the surface reaction SiCl(CH₃)₃_ads → SiCl(CH₃)₂_ads + CH₃_ads over Ir(111) was studied in optB88-vdW//rev-vdW-DF2 (remark: not checked against measurements), where its reaction energy (each species adsorbed separately) equals -1.00 eV.

Within r²SCAN+rVV10//rev-vdW-DF2, the reaction AlF* → Al* + F* on Mo(110) (remark: this method puts whole depositions too far uphill) is found to have a reaction energy (each species adsorbed separately) of 0.62 eV.

the reaction RuO(tmm)* → RuO* + tmm* on Ru(10-15) (tmm: trimethylenemethane) was studied in RPBE//rev-vdW-DF2 (remark: this method puts whole depositions too far uphill), where its reaction energy (each species adsorbed separately) equals -0.11 eV.

Within r²SCAN+rVV10, the reaction Co(C5H5)(CO)* → Co(C5H5)* + CO* (further dissociation; following CoCp(CO)2 → Co(C5H5)(CO)* + CO*; the grafted Co is bonded to three Rh of the surface) on uncovered Rh(111) surface (in-plane supercell area 0.99 nm²) (remark: not checked against measurements; r2SCAN+rVV10's magnetism here may be an artefact) is found to have a reaction energy of -0.03 eV and a reaction energy (to the product, at the best site found) of -0.22 eV.

Within HSE06-D3(BJ)//r²SCAN+rVV10 with a ωB97M-V cluster correction, the etch step (*Si)3Si• + Br2(g) → (*Si)3SiBr + Br(g) (the dangling bond taking Br from Br2) on Si(111):H (1 H per top Si) (A_cell = 1.15 nm²) (remark: not checked against measurements; without the halogen atom's spin-orbit coupling) is found to have a reaction energy (from the separated reactants to the separated products) of -1.75 eV.

The reaction HfCl4 → HfCl3* + Cl* at a full inhibitor layer of ethanol (bound by EtOH + OH* → C2H5O* + H2O; 5.6 per nm²), less one molecule per cell, on Cu₂O(100) with 5.6×10¹⁴ cm⁻² bridging OH (copper native oxide model) (in-plane cell area 1.43 nm²) was studied in HSE06-D3(BJ)//r²SCAN+rVV10 (remark: not checked against measurements; a product has no bond to the surface, and might desorb), where its reaction energy (from the separated reactants to the adsorbed products) equals -1.81 eV.

The reaction O-H* + Ta(NtBu)(NMe2)3 → O-Ta(NtBu)(NMe2)2* + HNMe2 (Ta(NtBu)(NMe2)3 = (tert-butylimido)tris(dimethylamido)tantalum) on methylated amorphous SiO2 (a model of SiOCH), with 2.8 Si-CH3 and 1.4 OH per nm² (1.45 nm² cell) was studied in r²SCAN+rVV10 (remark: not checked against measurements; one patch of a glass that a learned potential made; the slab may have a lower form), where its reaction energy (from the separated reactants to the adsorbed products) equals -2.12 eV, its reaction energy (from the separated reactants to the separated products) equals -1.44 eV and its desorption energy of the gaseous product equals 0.68 eV.

the reaction SiI2OH* → SiI2* + OH* on Si-terminated tetragonal MoSi2(112) was studied in optB88-vdW//rev-vdW-DF2 (remark: not checked against measurements; a pose with a barely broken bond is lower), where its reaction energy (each species adsorbed separately) equals -0.24 eV.

Within RPBE//rev-vdW-DF2, surface decomposition of Al(CH₃)ClI* to Al(CH₃)I* + Cl* on the Al termination of θ-CuAl₂(001) (remark: this method puts whole depositions too far uphill) is found to have a reaction energy (each species adsorbed separately) of 0.05 eV.

The reaction Zr(NMe2)4 → Zr(NMe2)3* + NMe2* (Zr(NMe2)4 = tetrakis(dimethylamido)zirconium) on bare W(110) (1.13 nm² cell) was studied in rev-vdW-DF2//r²SCAN+rVV10 (remark: not checked against measurements), where its reaction energy (from the separated reactants to the adsorbed products) equals -3.81 eV.

Within optB88-vdW//r²SCAN+rVV10, the reaction Hf(MeCp)2Me(OMe) → Hf(MeCp)2(OMe)* + Me* (Hf(MeCp)2Me(OMe) = methoxo(methyl)bis(methylcyclopentadienyl)hafnium) at a full inhibitor layer of 3-hexyne (bound by hexyne → C6H9* + ½ H2; 2.7 per nm²) on clean (111) surface of copper (in-plane cell area 1.48 nm²) (remark: not checked against measurements; a product has no bond to the surface, and might desorb; the inhibitors move aside, over an unknown barrier) is found to have a reaction energy (from the separated reactants to the adsorbed products) of 0.71 eV.

Within RPBE//rev-vdW-DF2, surface decomposition of SiClI₂* to SiClI* + I* on the Si termination of TiSi₂(111) in the C54 phase (remark: not checked against measurements) is found to have a reaction energy (each species adsorbed separately) of -0.20 eV.

Within RPBE//r²SCAN+rVV10, the etch step *Hf + *OH + HCl(g) → *Hf-Cl + H2O(g) (HCl turning OH into H2O) on hydroxylated monoclinic HfO2(-111), with 2.3 terminal OH and 2.3 bridging OH per nm² (1.31 nm² cell) (remark: not checked against measurements; other bonds change too) is found to have a reaction energy (from the separated reactants to the separated products) of 1.40 eV and a reaction energy (from the separated reactants to the adsorbed products, before desorption) of -0.65 eV.

the reaction AlCpI* → AlI* + (Cp)* on Al/Co-terminated CoAl(110) was studied in rev-vdW-DF2 (remark: this method puts whole depositions too far uphill), where its reaction energy (each species adsorbed separately) equals 0.20 eV.

Within r²SCAN+rVV10//rev-vdW-DF2, Al(CH₃CH(CH₂)CH₃)2(ad) + TiBr₄(ad) → Al(CH₃CH(CH₂)CH₃)2Br(ad) + TiBr₃(ad) on γ-TiAl(110) (Al-terminated) (remark: this method puts whole depositions too far uphill; the energy of spin polarization is rev-vdW-DF2's; the slab's lower magnetic state isn't used) is found to have a reaction energy (each species adsorbed separately) of 0.23 eV.